{"formula": "tuite (Ca3(PO4)2)", "experimental value": "Ca3(PO4)2 (phase not stated): formation enthalpy = -4116 kJ/mol, or -3.281 eV/atom (298 K)", "xc": "r²SCAN", "formation enthalpy [eV per atom]": -3.1}